PtSSe (space group No. 166), shear strain of +3.6% between the [1-100] and [0001] directions by r2SCAN meta-GGA -> calculated minimum direct band gap 0.955 eV
Ga4BAs4Sb (space group No. 160) by DFT (PBEsol) -> Hill shear modulus 39.40 GPa, Hill-averaged Young's modulus 99.50 GPa, C11 119.7 GPa, C12 46.15 GPa, C13 36.12 GPa, C33 154.9 GPa
Cs2GeCl6 (space group No. 225) by r2SCAN meta-GGA -> mean high-frequency relative permittivity 2.755, directionally averaged long-wavelength refractive index 1.660, optical anisotropy Δn (ne − no) 0.000 [experiment: refractive index = 1.68 (I1_1, at 589 nm)]
Ba2NiCuAs2 (space group P-6m2) by DFT (PBEsol) -> K0 64 GPa
RuMn (space group No. 123) by DFT (PBEsol) -> density 10.60 g/cm3, avg. NN distance rNN 2.574 angstrom, length of lattice vector a 2.608 angstrom, unit-cell parameter c 3.592 angstrom, mean bond length between the Ru site and its 12 nearest neighbours 2.586 angstrom
PbAuLiTe2 (space group No. 13) by DFT (PBEsol) -> CBM effective mass 0.35 m_0
Cd3Mg2STe4 (space group R3m) by DFT (PBEsol) -> ΘD (elastic) 175.0 K
SrHfN2 (space group P4/nmm), on the lattice of BaHfN2 by DFT (PBEsol) (remark: without LO-TO splitting) -> maximum zone-center phonon frequency (no LO-TO splitting) 696 1/cm
ZrCu2As2 (space group No. 164) by HSE12s -> calculated band gap Eg 0.00 eV
ScTe (space group P4/nmm) by PET-OMAD-S (machine-learned potential) -> ΔEf -1.20 eV per atom
PbSr2BaSb2O (space group No. 107) by v2-sregTM -> calculated band gap Eg 0.94 eV
In4Cu2Ni (space group No. 166) by DFT (PBEsol) (remark: without LO-TO splitting) -> maximum zone-center phonon frequency (no LO-TO splitting) 244 1/cm